DFT results

the gas-phase reaction SbH2(NiPr2) → SbH + HNiPr2 was studied in ωB97M-V//PBE0-D3(BJ) (remark: not checked against measurements; the products need a change of spin), where its activation enthalpy at 298 K (one step) equals 166.6 kJ/mol, its Gibbs energy of activation at 298 K and 1 bar (one step) equals 168 kJ/mol, its Gibbs energy of activation at 500 K and 1 bar (one step) equals 168 kJ/mol and its Gibbs energy of activation at 700 K and 1 bar (one step) equals 169 kJ/mol. An O atom (bonded to 1 In and 3 Zn at 1.97 to 2.11 Å) in a-InZnO (In:Zn = 1:3) (defect-free, quenched sample 1) was studied in HSE06 on r2SCAN geometries (remark: such values missed their lab check; a learned potential made the glass), where its quadrupole coupling C_Q of ¹⁷O equals -2.55 MHz. The reaction O-[C4H12NSi]* + HfCl4 → O-HfCl3* + [C4H12NSi]Cl at a full inhibitor layer of bis(dimethylamino)dimethylsilane (bound by SiMe2(NMe2)2 + H* → SiC4H12N* + C2H7N; 3.1 per nm²), less one molecule per cell, on a-Ta2O5 with a surface OH coverage of 4.7 per nm² (1.27 nm² cell) was studied in optB88-vdW//r2SCAN+rVV10 (remark: not checked against measurements; one patch of a glass that a learned potential made; the slab has a lower form), where its transition-state energy (relative to the separated reactants) equals 0.71 eV and its reaction energy (from the separated reactants to the adsorbed products) equals -0.62 eV. a •N≡Ga3 center near the SiO2 interface with polar GaN surfaces (0.8 Å into the GaN from interface 2, the N face, (000-1), of GaN against SiO2, total charge 0, reaction: N• + H2 → N-H + H) was studied in HISS (remark: one path at one site in one model; a higher saddle may be missing; not checked against measurements), where its forward barrier equals 0.62 eV and its reverse barrier equals 1.10 eV. Within r2SCAN+rVV10, the ligand transfer F* + SiHCl(CH3)2 → Cl* + SiHF(CH3)2, which hands Cl to a top Zn atom (originally bonded to 4 F and 1 O) on (10-10) surface of fluorinated wurtzite-type ZnO, 11.9 F atoms/nm² (1.34 nm² cell) (remark: the surface is metastable, as it has a lower form) is found to have a Bader charge of the reacting F atom at the transition state of -0.85 e, a Bader charge of the reacting Si atom at the transition state of 2.92 e and a Bader charge of the reacting Cl atom at the transition state of -0.66 e. Within r2SCAN-D4//ωB97X-D3(BJ), the gas-phase ion-pair formation e⁻ + C5F10O → (CF3)2CFCO⁻ (as loosely held pieces) + CF3⁺ + e⁻ (parent molecule: perfluoro(3-methyl-2-butanone)) (remark: not checked against measurements) is found to have a thermochemical threshold energy at 0 K of 10.02 eV. Within scalar-relativistic PBE0, a pair of neutral Ti and Tc atoms in vacuum (lowest electronic state found, classical scattering by the repulsive part of the potential, by centre-of-mass energy) (remark: not checked against measurements) is found to have a momentum-transfer cross section (at 100 eV) of 3.55 Å², a momentum-transfer cross section (at 300 eV) of 2.34 Å², a momentum-transfer cross section (at 1000 eV) of 1.33 Å² and a momentum-transfer cross section (at 3000 eV) of 0.675 Å². Within TASK on r2SCAN geometries, Sn-doped 3C-SiC (F-43m) with 3.7% of the C sites substituted (1.8×10²¹ cm⁻³) (periodic array of neutral dopants, at the undoped r2SCAN lattice, no spin-orbit coupling) (remark: not checked against measurements) is found to have a number of free carriers per dopant in the host's bands of 0.00.